Calculations on Sc2HfN (Immm) (+2.4% (001) biaxial strain) with r2SCAN yield a density of states within about 0.2 eV of the Fermi level of 0.721 states/eV per atom, a mean Fermi velocity of 2.821 10⁵ m/s, an energy relative to the unstrained cell of 17.34 meV/atom and a mean in-plane stress, positive in tension of 6.303 GPa. Calculations on Ge2C (I41/amd) with HLE17 yield a density of states within about 0.2 eV of the Fermi level of 0.103 states/eV per atom. Calculations on Hf4Si3Ge (Pmm2) with r2SCAN yield a density of states within about 0.2 eV of the Fermi level of 0.327 states/eV per atom. Calculations on Ta4Nb3 (P6/mmm) with r2SCAN yield a density of states within about 0.2 eV of the Fermi level of 0.874 states/eV per atom. Calculations on W3Ti (Ama2) (on the lattice of W3Mo) with HSE06 (remark: doubtful) yield a density of states within about 0.2 eV of the Fermi level of 0.700 states/eV per atom. With r2SCAN+SOC, we obtain for Zr6C2N (P-31m) a density of states within about 0.2 eV of the Fermi level of 0.847 states/eV per atom. Calculations on Ni2CuAl (I-4m2) with LDA yield a density of states within about 0.2 eV of the Fermi level of 0.484 states/eV per atom and a mean Fermi velocity of 4.975 10⁵ m/s. With rev-vdW-DF2, we obtain for LuCoIrGe2 (I-4m2) (+0.75% (001) biaxial strain) a density of states within about 0.2 eV of the Fermi level of 0.476 states/eV per atom, an energy relative to the unstrained cell of 1.559 meV/atom and a mean in-plane stress, positive in tension of 1.756 GPa. Calculations on BaSrZnGe (Amm2) with r2SCAN yield a density of states within about 0.2 eV of the Fermi level of 0.577 states/eV per atom, a mean Fermi velocity of 2.103 10⁵ m/s, a Drude plasma energy (mean over directions) of 1.513 eV and a resistivity times mean free path, ρλ (mean over directions) of 55.45 10⁻¹⁶ Ω m². Calculations on La3O2S (P-3m1) (fixed La3N2S cell) with PBEsol+D3(BJ) yield a density of states within about 0.2 eV of the Fermi level of 0.445 states/eV per atom. Calculations on PbO2 (C2/m) (ε = +3% along [010], all other strain components zero) with r2SCAN yield a density of states within about 0.2 eV of the Fermi level of 0.211 states/eV per atom, an energy relative to the unstrained cell of 8.934 meV/atom and a uniaxial stress, positive in tension of 6.199 GPa. With PBEsol, we obtain for BaAgCuZn (R3m) a density of states within about 0.2 eV of the Fermi level of 0.545 states/eV per atom, a shear modulus (Hill average) of 18.84 GPa, a Young's modulus (Hill average) of 49.90 GPa, an elastic constant C11 of 92.88 GPa, an elastic constant C12 of 40.90 GPa and an elastic constant C13 of 24.99 GPa. Calculations on Hf2ZrSe2Te4 (P3m1) (+0.8% [11-20] uniaxial strain) with HSE06+D3(BJ) yield a density of states within about 0.2 eV of the Fermi level of 0.131 states/eV per atom, an energy relative to the unstrained cell of 0.451 meV/atom and a uniaxial stress, positive in tension of 0.746 GPa. With r2SCAN, we obtain for Nb5Fe (P4/mmm) (-0.8% (001) biaxial strain) a density of states within about 0.2 eV of the Fermi level of 0.984 states/eV per atom, a spin polarisation near the Fermi level of 9.86 %, a largest spin moment on one atom of 2.043 μB, an energy relative to the unstrained cell of 1.750 meV/atom and a mean in-plane stress, positive in tension of -2.015 GPa. Calculations on InAl2P3 (Immm) with rev-vdW-DF2 yield a density of states within about 0.2 eV of the Fermi level of 0.447 states/eV per atom. Calculations on CuInSn (R-3m) with PBEsol yield a density of states within about 0.2 eV of the Fermi level of 0.378 states/eV per atom, a Drude plasma energy (mean over directions) of 7.420 eV, a Drude plasma energy (in the basal plane) of 7.345 eV, a Drude plasma energy (along c) of 7.568 eV, a resistivity times mean free path, ρλ (mean over directions) of 10.31 10⁻¹⁶ Ω m² and a resistivity times mean free path, ρλ (in the basal plane) of 10.30 10⁻¹⁶ Ω m². Calculations on Zr2AuGa (Cmmm) with LDA yield a density of states within about 0.2 eV of the Fermi level of 0.830 states/eV per atom and a mean Fermi velocity of 4.313 10⁵ m/s. Calculations on Ta8MnMo (P-1) (under 5 GPa pressure) with optB88-vdW yield a density of states within about 0.2 eV of the Fermi level of 0.902 states/eV per atom. With SG4, we obtain for Mg4IrNiIn2 (P-6m2) a density of states within about 0.2 eV of the Fermi level of 0.542 states/eV per atom. Calculations on Nb2Ni (I4/mcm) ((100) in-plane biaxial strain of +2.4%, no out-of-plane cell relaxation) with LDA yield a density of states within about 0.2 eV of the Fermi level of 1.257 states/eV per atom. With r2SCAN, we obtain for Ni3SnN (Pm-3m) (+3% (111) biaxial strain) a density of states within about 0.2 eV of the Fermi level of 0.640 states/eV per atom, an energy relative to the unstrained cell of 11.14 meV/atom and a mean in-plane stress, positive in tension of 5.263 GPa. Calculations on CoAgTe4 (P2/m) (at 0.5 GPa) with r2SCAN yield a density of states within about 0.2 eV of the Fermi level of 0.404 states/eV per atom. Calculations on Y4ZrAl5 (P4/mmm) with LDA yield a density of states within about 0.2 eV of the Fermi level of 0.581 states/eV per atom. With SCAN, we obtain for Hf2ZrTiN4 (P3m1) a density of states within about 0.2 eV of the Fermi level of 0.281 states/eV per atom.